{"compound": "B-type Tm₂Si₂O₇", "method": "r2SCAN shifted to the HSE06 gap", "long-wavelength refractive index": 1.76, "ε_inf": 3.11, "index of refraction at 589 nm": 1.78, "static electronic birefringence": 0.028, "birefringence at a wavelength of 589 nm": 0.029, "Abbe number": 68}
{"compound": "Ca₂(CN₂)I₂", "space_group": "C2/m", "method": "r2SCAN+rVV10", "energy above the ground-state hull [meV/atom]": 12, "crystal binding energy relative to isolated atoms [eV atom⁻¹]": 4.90, "volumetric mass density [g/cm3]": 3.50, "ΔHf (incl. SOC) [eV atom⁻¹]": -1.376}
{"compound": "La₃AgZn₈", "space_group": "R3m", "method": "r²SCAN", "Vzz(Ag) [×10²¹ V/m²]": 0.08, "ηQ(Ag)": 0.00}
{"compound": "Sr₈Co₈O₂₃", "space_group": "I4mm", "method": "HSE06", "computed energy band gap [eV]": 0.00}
{"compound": "Ti₅Rh", "space_group": "P4/mmm", "method": "r²SCAN", "total magnetic moment per atom [μ_B/atom]": 0.00}
{"compound": "TlAlBr4", "space_group": "P2/c", "method": "r2SCAN+rVV10", "electron effective mass [m_e]": 1.10}
{"compound": "CoPd₂Te₄", "space_group": "C2/m", "method": "r²SCAN", "average volume of cobalt atoms by Bader partitioning [Å3]": 12.3, "average volume of palladium atoms by Bader partitioning [Å3]": 18.2, "average volume of tellurium atoms by Bader partitioning [Å3]": 27.1}
{"compound": "AlMoF6", "space_group": "Fm-3m", "method": "r2SCAN+U", "energy above the ground-state hull [meV/atom]": 25, "volumetric mass density [g/cm3]": 3.43}